Simulation summary

At the CCSD(T)//ωB97X-D3(BJ) level, the gas-phase dissociative ionization e⁻ + SiF(NMe2) → SiF⁺ + NMe2 + 2 e⁻ (remark: not checked against measurements) shows a thermodynamic energy threshold E_thr at 0 K of 11.58 eV.

According to r2SCAN-D4//ωB97X-D3(BJ), the gas-phase dissociative ionization e⁻ + GeHEt2 → GeHEt⁺ + C2H5 + 2 e⁻ (remark: not checked against measurements) has a thermodynamic energy threshold E_thr at 0 K of 9.99 eV.

According to ωB97M-V//ωB97X-D3(BJ), the gas-phase dissociative ionization e⁻ + Zr(MeCp)2Me(OMe) → Zr(MeCp)2Me⁺ + OCH3 + 2 e⁻ (remark: not checked against measurements) has a thermodynamic energy threshold E_thr at 0 K of 9.89 eV.

According to ωB97M-V//ωB97X-D3(BJ), dissociative electron attachment to gas-phase CoO producing Co⁻ and O (remark: not checked against measurements; unsure, as CCSD(T) disagrees) has a thermodynamic energy threshold E_thr at 0 K of 3.06 eV.

According to ωB97M-V//ωB97X-D3(BJ), the gas-phase dissociative ionization e⁻ + CF3C≡CF → C3F3⁺ + F + 2 e⁻ (parent molecule: tetrafluoropropyne) has a thermodynamic energy threshold E_thr at 0 K of 12.99 eV.

At the r2SCAN-D4//ωB97X-D3(BJ) level, the electron-induced ion-pair dissociation of gaseous CF3CH2OH into CH2OH⁺ and CF3⁻ (parent molecule: 2,2,2-trifluoroethanol) (remark: not checked against measurements) shows a thermodynamic energy threshold E_thr at 0 K of 9.96 eV.

According to B2GP-PLYP-D3(BJ)//ωB97X-D3(BJ), the gas-phase dissociative ionization e⁻ + Ru(NMe2)3 → Ru(NMe2)2 + NMe2⁺ + 2 e⁻ (remark: not checked against measurements; a ground state's spin is unsure; the ion is taken intact, though it has a lower isomer) has a thermodynamic energy threshold E_thr at 0 K of 11.99 eV.

At the B2GP-PLYP-D3(BJ)//ωB97X-D3(BJ) level, the gas-phase electron-impact dissociative ionization e + SiOF2 → SiOF⁺ + F + 2e (remark: not checked against measurements) shows a thermodynamic energy threshold E_thr at 0 K of 16.15 eV.

At the CCSD(T)//ωB97X-D3(BJ) level, the gas-phase dissociative electron attachment e⁻ + SnMe3Cl → SnMe3 + Cl⁻ (remark: not checked against measurements) shows a thermodynamic energy threshold E_thr at 0 K of 0.75 eV.

According to B2GP-PLYP-D3(BJ)//ωB97X-D3(BJ), the gas-phase dissociative electron attachment e⁻ + GeMe2(iPr) → GeMe2⁻ + iPr (remark: not checked against measurements) has a thermodynamic energy threshold E_thr at 0 K of 1.30 eV.

According to r2SCAN-D4//ωB97X-D3(BJ), the gas-phase dissociative electron attachment e⁻ + AlH3 → AlH2 + H⁻ (remark: not checked against measurements) has a thermodynamic energy threshold E_thr at 0 K of 2.73 eV.

At the CCSD(T)//ωB97X-D3(BJ) level, the gas-phase ion-pair formation e⁻ + Co(allyl)(CO) → Co(allyl)⁻ + CO⁺ + e⁻ (remark: not checked against measurements; a ground state's spin is unsure) shows a thermodynamic energy threshold E_thr at 0 K of 15.23 eV.

At the CCSD(T)//ωB97X-D3(BJ) level, H⁺ fragment ion production via e⁻ + H2S → SH + H⁺ + 2e⁻ in the gas phase (remark: not checked against measurements) shows a thermodynamic energy threshold E_thr at 0 K of 17.44 eV.

According to PBE0-D3(BJ)//ωB97X-D3(BJ), the gas-phase dissociative ionization e⁻ + MeCH=NH → CH3CNH⁺ + H + 2 e⁻ (parent molecule: ethanimine) has a thermodynamic energy threshold E_thr at 0 K of 10.21 eV.

At the PBE0-D3(BJ)//ωB97X-D3(BJ) level, the dissociative attachment of a free electron to CH2BrI (gas phase, products CHBrI⁻ and H) (remark: not checked against measurements) shows a thermodynamic energy threshold E_thr at 0 K of 2.28 eV.

At the PBE0-D3(BJ)//ωB97X-D3(BJ) level, the gas-phase dissociative ionization e⁻ + BH(NEt2) → B(NEt2) + H⁺ + 2 e⁻ (remark: not checked against measurements) shows a thermodynamic energy threshold E_thr at 0 K of 16.75 eV.

According to ωB97M-V//ωB97X-D3(BJ), the gas-phase ion-pair formation e⁻ + TiCl3(OEt) → TiCl3⁻ + OEt⁺ (rearranged) + e⁻ (remark: not checked against measurements; far from the other functionals) has a thermodynamic energy threshold E_thr at 0 K of 7.93 eV.

According to B2GP-PLYP-D3(BJ)//ωB97X-D3(BJ), the gas-phase electron-impact dissociative ionization e + SiO(OH)2 → Si(OH)2⁺ + O + 2e (remark: not checked against measurements) has a thermodynamic energy threshold E_thr at 0 K of 14.71 eV.

According to ωB97M-V//ωB97X-D3(BJ), the gas-phase ion-pair formation e⁻ + Ti(OiPr)3 → Ti(OiPr)2⁺ + OiPr⁻ + e⁻ (remark: not checked against measurements) has a thermodynamic energy threshold E_thr at 0 K of 9.08 eV.

At the r2SCAN-D4//ωB97X-D3(BJ) level, the gas-phase dissociative ionization e⁻ + TiMeF2 → TiMeF⁺ + F + 2 e⁻ (remark: not checked against measurements) shows a thermodynamic energy threshold E_thr at 0 K of 13.73 eV.

At the CCSD(T)//ωB97X-D3(BJ) level, the gas-phase dissociative ionization e⁻ + InFBr2 → InFBr⁺ + Br + 2 e⁻ (remark: not checked against measurements) shows a thermodynamic energy threshold E_thr at 0 K of 11.48 eV.

According to CCSD(T)//ωB97X-D3(BJ), dissociative electron attachment to gas-phase COBr yielding Br⁻ and CO (remark: not checked against measurements) has a thermodynamic energy threshold E_thr at 0 K of -3.43 eV.

According to B2GP-PLYP-D3(BJ)//ωB97X-D3(BJ), the TiF4⁺ + PH3 + 2e⁻ channel in electron ionization of gas-phase TiF4(PH3) (remark: not checked against measurements) has a thermodynamic energy threshold E_thr at 0 K of 14.67 eV.

At the B2GP-PLYP-D3(BJ)//ωB97X-D3(BJ) level, the gas-phase dissociative electron attachment e⁻ + MgMe(NH2) → MgMe + NH2⁻ (remark: not checked against measurements) shows a thermodynamic energy threshold E_thr at 0 K of 2.92 eV.